a-In-Ga-Zn-O (In:Ga:Zn = 4:1:1) containing an O_i defect, site hosting a peroxo group at defect charge 0, one O having In neighbors at 2.12 and 2.29 Å, its partner Ga at 2.07 Å and In at 2.17 and 2.49 Å by HISS (remark: a learned potential made the glass; not checked against measurements, and a related check on crystals missed; a single hole may be bound too weakly; one site in one model; includes a lasting rearrangement of the glass) => double acceptor level (−/2−) below Ec 1.71 eV, double acceptor level (−/2−) above Ev 1.39 eV
oxygen interstitial (O_i) in amorphous InGaZnO₄, site relaxing to an O–O peroxide dimer in the 0 charge state, with two Ga neighbors at 1.91 and 2.08 Å on one end, Zn at 2.00 Å and In at 2.17 Å on the other by HSE06 (relaxed in HSE06) (remark: a learned potential made the glass; not checked against measurements, and a related check on crystals missed; one site in one model; includes a lasting rearrangement of the glass; a lower form of another sort isn't counted) => double acceptor level (−/2−) below Ec 1.62 eV, double acceptor level (−/2−) above Ev 0.82 eV
an O vacancy holding one H in amorphous In-Ga-Zn oxide (In:Ga:Zn = 5:1:6), mean over sites by HSE06 (relaxed in HSE06) (remark: a learned potential made the glass; not checked against measurements; the RPA puts such levels lower in energy; leaves out sites that trap nothing, so probably too deep for the whole film; some of its traps are shallow in r2SCAN, and may ionise in a larger cell) => transition level (+/−) below Ec -0.98 eV, energy separation EC − ET for the +1/-1 transition, each charge state having made any downhill hop -1.14 eV
an interstitial O2 molecule in amorphous In-Zn oxide (In:Zn = 5:1), at a site beside a void where it rests at charge 0 as a triplet O2 molecule, with O bonded to In at 2.37 Å, In at 2.44 Å, and O bonded to no metal by HSE06 (relaxed in HSE06) (remark: a learned potential made the glass; not checked against measurements, and a related check on crystals missed; one site in one model) => transition level (0/2−) below Ec 0.04 eV
N_O in amorphous In-Ga oxide (In:Ga = 1:2), oxygen site, original nearest neighbors: Ga 1.78 Å, In 2.05 Å, In 2.12 Å by HSE06 (relaxed in HSE06) (remark: a learned potential made the glass; not checked against measurements, and a related check on crystals missed; one site in one model) => acceptor level (0/−) below Ec 0.44 eV, acceptor level (0/−) above Ev 2.41 eV
interstitial molecular O₂ in amorphous In-Ga-Zn-O with In:Ga:Zn of 3:2:1, at the edge of a void, settling at charge 0 as a triplet O₂ molecule attached by a 2.36 Å O–Zn bond, the remaining O having zero metal coordination by HSE06 (relaxed in HSE06) (remark: a learned potential made the glass; not checked against measurements, and a related check on crystals missed; one site in one model) => transition level (0/2−) below Ec 0.59 eV, acceptor level (0/−) below Ec 0.61 eV, double acceptor level (−/2−) below Ec 0.56 eV
oxygen vacancy in amorphous Ga–Zn–O (Ga:Zn = 2:1), 168-atom model no. 5 by HSE06 (remark: a learned potential made the glass; not checked against measurements; the RPA puts such levels lower in energy; corrected for the glass's own relaxation) => depth of the thermodynamic transition level ε(+2/0) below the CBM, using the most stable site for each charge 0.27 eV
Cl_O in amorphous In-Ga-Zn-O (In:Ga:Zn = 1:3:6), oxygen site, original nearest neighbors: Ga 1.82 Å, Zn 1.87 Å, Zn 1.94 Å by HSE06 (remark: a learned potential made the glass; not checked against measurements; one site in one model; the ion has left its site, so it's more like an interstitial near a neutral vacancy) => transition level (+/−) below Ec -0.05 eV
oxygen interstitial (O_i) in amorphous In₂O₃, at a site where it relaxes in charge state 0 to a peroxide ion, with O–In bonds of 2.22, 2.28 and 2.34 Å on one O and 2.15 and 2.51 Å on the other by HISS (remark: a learned potential made the glass; not checked against measurements, and a related check on crystals missed; one site in one model) => transition level (0/2−) below Ec 0.94 eV, transition level (0/2−) above Ev 1.94 eV
interstitial O in amorphous In-Ga oxide (In:Ga = 2:1), at a site where it rests at charge 0 as a peroxide ion, with O bonded to Ga at 2.14 Å, In at 2.24 Å, In at 2.44 Å, and O bonded to Ga at 2.05 Å, In at 2.23 Å, In at 2.40 Å, In at 2.63 Å by r2SCAN (remark: a learned potential made the glass; not checked against measurements, and a related check on crystals missed; the RPA puts such levels lower in energy; one site in one model) => transition level (0/2−) below Ec 1.02 eV
(O₂)_i in a-GaZnO (Ga:Zn = 5:1), site bordering a void, geometry at charge 0: spin-triplet O₂, both O atoms without metal bonds by HISS (remark: a learned potential made the glass; not checked against measurements, and a related check on crystals missed; one site in one model) => transition level (0/2−) below Ec 1.48 eV, acceptor level (0/−) below Ec 1.69 eV, double acceptor level (−/2−) below Ec 1.26 eV
self-trapped holes (a peroxide at charge +2) in amorphous Ga2O3, on atoms within a few Å of an O site at the top of the valence band, originally bonded to Ga at 1.81 Å, Ga at 1.90 Å, Ga at 1.94 Å by HSE06 (relaxed in HSE06) (remark: a learned potential made the glass; not checked against measurements, and a related check on crystals missed; one site in one model; includes a lasting rearrangement of the glass) => transition level (2+/0) below Ec 2.68 eV, double donor level (2+/+) below Ec 2.54 eV, donor level (+/0) below Ec 2.82 eV, transition level (2+/0) above Ev 1.01 eV, double donor level (2+/+) above Ev 1.16 eV, donor level (+/0) above Ev 0.87 eV
N_O in amorphous In-Zn oxide (In:Zn = 2:1), site: O, original first shell: 3 In at 2.11/2.14/2.16 Å + 1 Zn at 2.39 Å by DD-PBE0 (remark: a learned potential made the glass; not checked against measurements, and a related check on crystals missed; a single hole may be bound too weakly; one site in one model) => donor level (+/0) below Ec 0.48 eV, acceptor level (0/−) below Ec 0.15 eV, donor level (+/0) above Ev 2.11 eV, acceptor level (0/−) above Ev 2.44 eV
O_i in a-Ga-Zn-O (Ga:Zn = 1:1), at a site where it rests at charge 0 as a peroxide ion, with O bonded to Zn at 1.99 Å, Ga at 2.01 Å, and O bonded to Ga at 1.89 Å by HISS (remark: a learned potential made the glass; not checked against measurements, and a related check on crystals missed; a single hole may be bound too weakly; one site in one model; includes a lasting rearrangement of the glass) => acceptor level (0/−) below Ec 1.41 eV, double acceptor level (−/2−) below Ec 1.94 eV, acceptor level (0/−) above Ev 2.46 eV, double acceptor level (−/2−) above Ev 1.93 eV
a-In-Ga-Zn-O (In:Ga:Zn = 1:2:1) containing an H_i defect, 171-atom model no. 4 by HSE06 (remark: a learned potential made the glass; not checked against measurements; the RPA puts such levels lower in energy) => position of the (+1/-1) defect level below the bottom of the conduction band (energetically most favourable site for each charge, hydride centres only at -1) -0.92 eV, depth of the thermodynamic transition level ε(+1/-1) below the CBM, using the most stable site for each charge -0.71 eV
oxygen vacancy in amorphous In–Ga–O (In:Ga = 3:1), 180-atom model no. 4 by HISS (remark: a learned potential made the glass; not checked against measurements) => depth of the thermodynamic transition level ε(+2/0) below the CBM, using the most stable site for each charge -0.29 eV
N_O in amorphous In-Ga-Zn-O (In:Ga:Zn = 2:1:1), O site originally coordinated by two Ga at 1.83 and 1.88 Å and one In at 2.12 Å by HSE06 (relaxed in HSE06) (remark: a learned potential made the glass; not checked against measurements, and a related check on crystals missed; one site in one model) => donor level (+/0) below Ec 0.58 eV, acceptor level (0/−) below Ec 0.84 eV, transition level (+/−) above Ev 1.71 eV, donor level (+/0) above Ev 1.84 eV, acceptor level (0/−) above Ev 1.59 eV
O_i in a-In-Zn-O (In:Zn = 1:3), at a site where it rests at charge 0 as a peroxide ion, with O bonded to Zn at 1.94 Å, In at 2.17 Å, and O bonded to Zn at 1.98 Å, In at 2.24 Å, In at 2.63 Å by HISS (remark: a learned potential made the glass; not checked against measurements, and a related check on crystals missed; a single hole may be bound too weakly; one site in one model) => acceptor level (0/−) below Ec 0.55 eV, acceptor level (0/−) above Ev 2.47 eV
interstitial O in amorphous In-Ga-Zn oxide (In:Ga:Zn = 2:1:2), at a site where it rests at charge 0 as a peroxide ion, with O bonded to Zn at 1.99 Å, Zn at 1.99 Å, and O bonded to Zn at 1.96 Å, In at 2.24 Å by DD-PBE0 (remark: a learned potential made the glass; not checked against measurements, and a related check on crystals missed; a single hole may be bound too weakly; one site in one model; a lower form of another sort isn't counted) => acceptor level (0/−) below Ec 0.26 eV, double acceptor level (−/2−) below Ec 1.56 eV, acceptor level (0/−) above Ev 2.96 eV, double acceptor level (−/2−) above Ev 1.66 eV
N_O in amorphous In-Ga-Zn-O (In:Ga:Zn = 2:3:1), oxygen site, original nearest neighbors: Ga 1.83 Å, In 2.01 Å, In 2.33 Å by r2SCAN (remark: a learned potential made the glass; not checked against measurements, and a related check on crystals missed; a single hole may be bound too weakly; one site in one model) => donor level (+/0) below Ec 1.19 eV, acceptor level (0/−) below Ec 0.74 eV, donor level (+/0) above Ev 0.52 eV, acceptor level (0/−) above Ev 0.97 eV
oxygen vacancy (V_O) in amorphous indium gallium zinc oxide with In:Ga:Zn = 1:3:2, 168-atom model no. 8 by HSE06 (relaxed in HSE06) (remark: a learned potential made the glass; not checked against measurements; the RPA puts such levels lower in energy) => depth of the thermodynamic transition level ε(+2/0) below the CBM, using the most stable site for each charge -0.04 eV
oxygen vacancy in amorphous In–Ga–O (In:Ga = 1:5), 180-atom model no. 5 by DD-PBE0 (remark: a learned potential made the glass; not checked against measurements; corrected for the glass's own relaxation) => depth of the thermodynamic transition level ε(+2/0) below the CBM, using the most stable site for each charge 0.67 eV
N_O in amorphous In-Ga-Zn-O (In:Ga:Zn = 1:4:1), 3-fold O site, pre-defect bonds to Ga of 1.83/1.92/2.15 Å by HSE06 (remark: a learned potential made the glass; not checked against measurements, and a related check on crystals missed; a single hole may be bound too weakly; one site in one model; includes a lasting rearrangement of the glass) => donor level (+/0) below Ec 0.89 eV, donor level (+/0) above Ev 2.10 eV
a-In-Ga-Zn-O (In:Ga:Zn = 1:1:4) containing an O_i defect, at a site where it rests at charge 0 as a peroxide ion, with O bonded to Zn at 2.03 Å, Zn at 2.10 Å, Zn at 2.11 Å, and O bonded to Zn at 1.96 Å, In at 2.26 Å by HSE06 (remark: a learned potential made the glass; not checked against measurements, and a related check on crystals missed; a single hole may be bound too weakly; one site in one model) => acceptor level (0/−) below Ec 0.31 eV, double acceptor level (−/2−) below Ec 1.13 eV, acceptor level (0/−) above Ev 2.07 eV, double acceptor level (−/2−) above Ev 1.25 eV